Within MACE-MPA-0 (machine-learned potential), Ti₂Co₃Al₃ (P4mm) is found to have an isotropic shear modulus μ (Hill approximation) of 68.38 GPa, an isotropic Young's modulus in the Voigt–Reuss–Hill (VRH) scheme of 176.2 GPa, a C11 of 203.2 GPa, a C12 of 107.2 GPa, a C13 of 110.4 GPa and a C33 of 186.8 GPa.
HfInSn (Cmcm) was studied in PET-MAD-S 1.6 (machine-learned potential), where its isotropic shear modulus μ (Hill approximation) equals 49.04 GPa, its isotropic Young's modulus in the Voigt–Reuss–Hill (VRH) scheme equals 123.2 GPa, its Hill-averaged Poisson ratio equals 0.256, its speed of sound (longitudinal, polycrystalline) equals 3.813 km s⁻¹, its polycrystalline shear wave velocity equals 2.184 km s⁻¹ and its Debye temperature from elastic constants equals 257.1 K.
Within SevenNet-l3i5 (machine-learned potential), Hf₃NbFe₄ (P4/mmm) is found to have an isotropic shear modulus μ (Hill approximation) of 32.81 GPa, an isotropic Young's modulus in the Voigt–Reuss–Hill (VRH) scheme of 92.95 GPa, a C11 of 259.4 GPa, a C12 of 145.8 GPa, a C13 of 153.1 GPa and a C33 of 251.9 GPa.
Within LDA, CuIn₂AsSe₂ (I4̄m2) is found to have an isotropic shear modulus μ (Hill approximation) of 24.86 GPa, an isotropic Young's modulus in the Voigt–Reuss–Hill (VRH) scheme of 66.12 GPa, a C11 of 106.8 GPa, a C12 of 34.65 GPa, a C13 of 53.97 GPa and a C33 of 83.79 GPa.
aluminum monoxide (AlO) (Imm2) was studied in CHGNet 0.3.0 (machine-learned potential) (remark: doubtful: it relaxed to a cell whose proportions differ from the given one's by over 8%), where its isotropic shear modulus μ (Hill approximation) equals 10.47 GPa, its isotropic Young's modulus in the Voigt–Reuss–Hill (VRH) scheme equals 30.04 GPa, its Hill-averaged Poisson ratio equals 0.435, its speed of sound (longitudinal, polycrystalline) equals 6.185 km s⁻¹, its polycrystalline shear wave velocity equals 2.100 km s⁻¹ and its Debye temperature from elastic constants equals 288.1 K.
Within PBEsol, MgAl2Te4 (Ama2) (on the lattice of MgGa2Te4) is found to have an isotropic shear modulus μ (Hill approximation) of 14.66 GPa, an isotropic Young's modulus in the Voigt–Reuss–Hill (VRH) scheme of 37.82 GPa, a Hill-averaged Poisson ratio of 0.290, a speed of sound (longitudinal, polycrystalline) of 3.345 km s⁻¹ and a polycrystalline shear wave velocity of 1.820 km s⁻¹.
In₃Ga₃Al₄P₆As₄ (Cm) was studied in PET-OMat-S (machine-learned potential), where its isotropic shear modulus μ (Hill approximation) equals 37.95 GPa, its isotropic Young's modulus in the Voigt–Reuss–Hill (VRH) scheme equals 95.52 GPa, its Hill-averaged Poisson ratio equals 0.258, its estimated Vickers hardness (empirical correlation) equals 5.731 GPa, its speed of sound (longitudinal, polycrystalline) equals 5.364 km s⁻¹ and its polycrystalline shear wave velocity equals 3.062 km s⁻¹.
NaBeBi (P4/nmm) was studied in SevenNet-0 (machine-learned potential), where its isotropic shear modulus μ (Hill approximation) equals 7.45 GPa, its isotropic Young's modulus in the Voigt–Reuss–Hill (VRH) scheme equals 19.84 GPa, its C11 equals 35.98 GPa, its C12 equals 19.41 GPa, its C13 equals 14.51 GPa and its C33 equals 19.61 GPa.
Within MACE-MPA-0 (machine-learned potential), Mg₅Zr₃ (I4/mmm) is found to have an isotropic shear modulus μ (Hill approximation) of 33.66 GPa, an isotropic Young's modulus in the Voigt–Reuss–Hill (VRH) scheme of 86.20 GPa, a C11 of 83.38 GPa, a C12 of 61.58 GPa, a C13 of 51.75 GPa and a C33 of 91.72 GPa.
beta-FeB (Pnma) was studied in PET-OMat-S (machine-learned potential), where its isotropic shear modulus μ (Hill approximation) equals 143.0 GPa, its isotropic Young's modulus in the Voigt–Reuss–Hill (VRH) scheme equals 360.0 GPa, its Hill-averaged Poisson ratio equals 0.259, its speed of sound (longitudinal, polycrystalline) equals 7.955 km s⁻¹, its polycrystalline shear wave velocity equals 4.537 km s⁻¹ and its Debye temperature from elastic constants equals 751.6 K. Experiment gives it a Young's modulus of 343 GPa (298 K) and a Poisson's ratio of 0.15.
Within MACE-MPA-0 (machine-learned potential), Sc₄SiGeS₂ (P2/m) is found to have an isotropic shear modulus μ (Hill approximation) of 44.18 GPa, an isotropic Young's modulus in the Voigt–Reuss–Hill (VRH) scheme of 110.0 GPa, a Hill-averaged Poisson ratio of 0.244, a speed of sound (longitudinal, polycrystalline) of 5.918 km s⁻¹, a polycrystalline shear wave velocity of 3.442 km s⁻¹ and a Debye temperature from elastic constants of 424.7 K.
Co4PtPd2Ni3 (P4mm) was studied in MACE-MPA-0 (machine-learned potential), where its isotropic shear modulus μ (Hill approximation) equals 86.20 GPa, its isotropic Young's modulus in the Voigt–Reuss–Hill (VRH) scheme equals 226.1 GPa, its C11 equals 342.1 GPa, its C12 equals 88.46 GPa, its C13 equals 167.7 GPa and its C33 equals 267.9 GPa.
Within MACE-MPA-0 (machine-learned potential), Cu3AsSeS3 (Amm2) is found to have an isotropic shear modulus μ (Hill approximation) of 20.97 GPa, an isotropic Young's modulus in the Voigt–Reuss–Hill (VRH) scheme of 56.31 GPa, a maximum phonon frequency at Γ (simulation cell) of 283.2 cm-1, a relative energy E_rel (reference: Cm ordering) of 2.236 meV per atom, a Hill-averaged Poisson ratio of 0.343 and a speed of sound (longitudinal, polycrystalline) of 4.314 km s⁻¹.
Within PET-OMat-S (machine-learned potential), Hf3V3GeSi2 (P-62m) is found to have an isotropic shear modulus μ (Hill approximation) of 78.23 GPa, an isotropic Young's modulus in the Voigt–Reuss–Hill (VRH) scheme of 202.1 GPa, a C11 of 252.7 GPa, a C12 of 111.0 GPa, a C13 of 127.8 GPa and a C33 of 219.2 GPa.
KBaP (F4̄3m) was studied in LDA, where its isotropic shear modulus μ (Hill approximation) equals 12.69 GPa, its isotropic Young's modulus in the Voigt–Reuss–Hill (VRH) scheme equals 33.21 GPa, its C11 equals 52.28 GPa, its C12 equals 17.26 GPa and its C44 equals 10.21 GPa.
Within MACE-MPA-0 (machine-learned potential), WMn₄Al (F4̄3m) is found to have an isotropic shear modulus μ (Hill approximation) of 81.79 GPa, an isotropic Young's modulus in the Voigt–Reuss–Hill (VRH) scheme of 218.6 GPa, a C11 of 316.8 GPa, a C12 of 175.8 GPa, a C44 of 90.31 GPa and a Hill-averaged Poisson ratio of 0.336.
Within PET-OMat-S (machine-learned potential), Sc4MoIr3 (I4/mmm) is found to have an isotropic shear modulus μ (Hill approximation) of 54.09 GPa, an isotropic Young's modulus in the Voigt–Reuss–Hill (VRH) scheme of 144.2 GPa, a C11 of 224.8 GPa, a C12 of 104.9 GPa, a C13 of 103.8 GPa and a C33 of 223.9 GPa.
Within PET-MAD-S 1.6 (machine-learned potential), BaSrMgH₆ (P3m1) is found to have an isotropic shear modulus μ (Hill approximation) of 37.29 GPa, an isotropic Young's modulus in the Voigt–Reuss–Hill (VRH) scheme of 87.51 GPa, a C11 of 95.99 GPa, a C12 of 18.43 GPa, a C13 of 22.12 GPa and a C33 of 85.03 GPa.
Within MACE-MPA-0 (machine-learned potential), HfTiGe2O8 (C2/m) is found to have an isotropic shear modulus μ (Hill approximation) of 106.6 GPa, an isotropic Young's modulus in the Voigt–Reuss–Hill (VRH) scheme of 270.4 GPa, a Hill-averaged Poisson ratio of 0.268, a speed of sound (longitudinal, polycrystalline) of 7.210 km s⁻¹, a polycrystalline shear wave velocity of 4.060 km s⁻¹ and a Debye temperature from elastic constants of 610.5 K.
Pb₃GeSe₄ (R3̄m) was studied in PET-OMAD-S (machine-learned potential), where its isotropic shear modulus μ (Hill approximation) equals 24.75 GPa, its isotropic Young's modulus in the Voigt–Reuss–Hill (VRH) scheme equals 64.00 GPa, its C11 equals 82.67 GPa, its C12 equals 25.82 GPa, its C13 equals 43.83 GPa and its C33 equals 71.25 GPa.
calcium titanate-type magnesium aluminate was studied in r2SCAN, where its isotropic shear modulus μ (Hill approximation) equals 137.5 GPa, its isotropic Young's modulus in the Voigt–Reuss–Hill (VRH) scheme equals 341.7 GPa, its Hill-averaged Poisson ratio equals 0.243, its speed of sound (longitudinal, polycrystalline) equals 10.09 km s⁻¹ and its polycrystalline shear wave velocity equals 5.880 km s⁻¹. As measured, MgAl2O4 (spinel, Fd-3m) has a shear modulus of 109 GPa, a Young's modulus of 238 GPa (ceramic, 298 K), a Poisson's ratio of 0.26 (polycrystal, 293 K), a longitudinal speed of sound of 9.714 km/s (single crystal, 298 K, Hill average from single-crystal elastic constants, ultrasonic pulse) and a transverse speed of sound of 5.49 km/s (298 K, zero-pressure intercept of fit to high-pressure data, sideband fluorescence).
NiAl₂B₂ (P4/mbm) was studied in SevenNet-0 (machine-learned potential), where its isotropic shear modulus μ (Hill approximation) equals 48.65 GPa, its isotropic Young's modulus in the Voigt–Reuss–Hill (VRH) scheme equals 129.7 GPa, its C11 equals 216.2 GPa, its C12 equals 117.8 GPa, its C13 equals 76.92 GPa and its C33 equals 198.1 GPa.
Ag₂SnTiTe₄ (Fmm2) was studied in PBEsol, where its isotropic shear modulus μ (Hill approximation) equals 5.22 GPa, its isotropic Young's modulus in the Voigt–Reuss–Hill (VRH) scheme equals 14.85 GPa, its Hill-averaged Poisson ratio equals 0.424, its speed of sound (longitudinal, polycrystalline) equals 2.620 km s⁻¹, its polycrystalline shear wave velocity equals 0.954 km s⁻¹ and its Debye temperature from elastic constants equals 101.2 K.
carbon dioxide (CO₂) (P4₂/mnm) was studied in rVV10, where its isotropic shear modulus μ (Hill approximation) equals 4.57 GPa, its isotropic Young's modulus in the Voigt–Reuss–Hill (VRH) scheme equals 11.89 GPa, its C11 equals 11.29 GPa, its C12 equals 8.65 GPa and its C13 equals 8.89 GPa. As measured, CO2 (solid, Pa-3) has a Young's modulus of 13.12 GPa (80 K).